With DD-PBE0, we obtain for substitutional N at the O site in low-density amorphous InGaZnO4 (ρ = 4.75 g/cm³) (at an O site originally bonded to Ga at 1.86 Å, Ga at 1.89 Å, In at 2.23 Å, Fermi level at the conduction band minimum, against ½N2 and ½O2) (remark: a learned potential made the glass; not checked against measurements, and a related check on crystals missed; one site in one model) a ΔEf (charge -1) of 2.87 eV.